DFT results

With r2SCAN, we obtain for a neutral manganese antisite on the vanadium site ($\mathrm{Mn_{V}}$) (8-fold site) in Mn$_{4}$V$_{3}$W in Pmmm, no. 47 (32-atom supercell) (remark: doubtful) an average DOS within approximately ±0.4 eV of the Fermi level of 0.595 states/eV per atom, a DOS spin polarization near E$_{F}$ of -5.58 %, a total spin moment m$_{s}$ of the cell of 5.891 Bohr magnetons and a maximum local spin moment of 3.377 Bohr magnetons.

With rev-vdW-DF2, we obtain for a neutral missing carbon atom (VC) (next to 1 Hf and 5 Ti) in C$_{2}$HfSi$_{2}$Ti$_{3}$ in Pm, no. 6 (32-atom supercell) an average DOS within approximately ±0.4 eV of the Fermi level of 0.532 states/eV per atom.

With r2SCAN+SOC, we obtain for a neutral missing aluminum atom (VAl) (site 1 of 4) in Al$_{8}$CaSr$_{3}$ in Cm, no. 8 (36-atom supercell) an average DOS within approximately ±0.4 eV of the Fermi level of 0.469 states/eV per atom.

Calculations on a neutral platinum self-interstitial ($\mathrm{Pt_{i}}$) in Ga$_{3}$Pt$_{3}$Sc in R$\bar{3}$, no. 148 (28-atom supercell) with PBEsol yield an average DOS within approximately ±0.4 eV of the Fermi level of 0.358 states/eV per atom.

Calculations on barium at the lanthanum position (BaLa) (14-fold site) in Ir$_{2}$La$_{3}$ in R$\bar{3}$, no. 148 (substituted fraction x = 1/18) with optB88-vdW yield an average DOS within approximately ±0.4 eV of the Fermi level of 0.772 states/eV per atom.

With r2SCAN, we obtain for Nb substituting for Ta (next to 12 Pd) in Ta3Pd7Au2 in I4/mmm (1 in 6) an average DOS within approximately ±0.4 eV of the Fermi level of 0.480 states/eV per atom.

With LDA, we obtain for Sn substituting for In (site 2 of 2) in Sc12ZrIn3 in P4/mmm (1 in 6) an average DOS within approximately ±0.4 eV of the Fermi level of 1.434 states/eV per atom.

Calculations on a neutral gallium self-interstitial ($\mathrm{Ga_{i}}$) in Ag$_{14}$GaGe in Amm2, no. 38 (32-atom supercell) with PBEsol yield an average DOS within approximately ±0.4 eV of the Fermi level of 0.250 states/eV per atom.

With LAK, we obtain for a neutral tantalum antisite on the vanadium site ($\mathrm{Ta_{V}}$) in TaVW$_{4}$ in P4/mmm, no. 123 (24-atom supercell) an average DOS within approximately ±0.4 eV of the Fermi level of 0.476 states/eV per atom.

Calculations on a neutral iridium antisite on the platinum site (IrPt) in IrLa$_{8}$Pt$_{2}$Ru in P2/m, no. 10 (24-atom supercell) with r2SCAN yield an average DOS within approximately ±0.4 eV of the Fermi level of 0.927 states/eV per atom.

Calculations on chromium at the aluminum position (CrAl) in MoSi2-type AlAu$_{2}$ (substituted fraction x = 1/9) with r2SCAN yield an average DOS within approximately ±0.4 eV of the Fermi level of 0.265 states/eV per atom, a DOS spin polarization near E$_{F}$ of 14.13 %, a total spin moment m$_{s}$ of the cell of 3.502 Bohr magnetons and a maximum local spin moment of 3.655 Bohr magnetons.

Calculations on Ba$_{3}$Mg$_{2}$Zn in P4/mmm, no. 123 with HSE06 yield an average DOS within approximately ±0.4 eV of the Fermi level of 0.782 states/eV per atom.

With r2SCAN, we obtain for a neutral missing scandium atom (VSc) in Co$_{3}$ScTi$_{2}$ in P4/mmm, no. 123 (24-atom supercell) (remark: doubtful) an average DOS within approximately ±0.4 eV of the Fermi level of 0.468 states/eV per atom, a DOS spin polarization near E$_{F}$ of 45.30 %, a total spin moment m$_{s}$ of the cell of 6.01 Bohr magnetons and a maximum local spin moment of 1.295 Bohr magnetons.

Calculations on a neutral missing platinum atom (VPt) (4-fold site) in AgGe$_{4}$La$_{2}$Pt$_{3}$ in P$\bar{4}$m2, no. 115 (30-atom supercell) with r2SCAN+SOC yield an average DOS within approximately ±0.4 eV of the Fermi level of 0.406 states/eV per atom.

Calculations on arsenic at the silicon position (AsSi) in CaGaRh$_{2}$Si in I4mm, no. 107 (substituted fraction x = 1/5) with HSE06 yield an average DOS within approximately ±0.4 eV of the Fermi level of 0.294 states/eV per atom.

Calculations on a neutral indium antisite on the plutonium site (InPu) in In$_{3}$Pu in Pm$\bar{3}$m, no. 221 (32-atom supercell) with PBEsol yield an average DOS within approximately ±0.4 eV of the Fermi level of 1.512 states/eV per atom, a DOS spin polarization near E$_{F}$ of 3.45 %, a total spin moment m$_{s}$ of the cell of 4.908 Bohr magnetons and a maximum local spin moment of 5.262 Bohr magnetons.

With LDA, we obtain for gold at the ruthenium position (AuRu) in LaRuSi$_{2}$ in P2$_{1}$/m, no. 11 (substituted fraction x = 1/8) an average DOS within approximately ±0.4 eV of the Fermi level of 0.431 states/eV per atom.

With HSE06, we obtain for TaNbW6 in P4/mmm an average DOS within approximately ±0.4 eV of the Fermi level of 0.334 states/eV per atom.

Calculations on Cr substituting for Cu (site 1 of 2) in La3Cu2BiO8 in P4mm (1 in 4) with r2SCAN (remark: doubtful: the average over energy may be far from the value at the Fermi level itself, and can even change the other way) yield an average DOS within approximately ±0.4 eV of the Fermi level of 0.151 states/eV per atom.

With PBEsol, we obtain for antimony at the phosphorus position (SbP) in In$_{2}$Ni$_{8}$P in P4/mmm, no. 123 (substituted fraction x = 1/4) an average DOS within approximately ±0.4 eV of the Fermi level of 0.895 states/eV per atom.

Calculations on a neutral missing iron atom ($\mathrm{Va_{Fe}}$) in AuFe$_{4}$V in F$\bar{4}$3m, no. 216 (24-atom supercell) with PBEsol (remark: doubtful) yield an average DOS within approximately ±0.4 eV of the Fermi level of 0.874 states/eV per atom, a DOS spin polarization near E$_{F}$ of -13.99 %, a total spin moment m$_{s}$ of the cell of 22.81 Bohr magnetons and a maximum local spin moment of 2.161 Bohr magnetons.

Calculations on a neutral missing indium atom (VIn) in C$_{2}$InSiZr$_{4}$ in P$\bar{6}$m2, no. 187 (32-atom supercell) with PBEsol yield an average DOS within approximately ±0.4 eV of the Fermi level of 0.441 states/eV per atom.

With PBEsol, we obtain for a neutral missing carbon atom (VC) (next to 6 Ti) in AlCNbTi in P$\bar{3}$m1, no. 164 (32-atom supercell) an average DOS within approximately ±0.4 eV of the Fermi level of 0.447 states/eV per atom.

With r2SCAN-L, we obtain for Ca$_{2}$IrO$_{6}$Rh in C2/m, no. 12 an average DOS within approximately ±0.4 eV of the Fermi level of 0.580 states/eV per atom and a maximum local spin moment of 0.000 Bohr magnetons.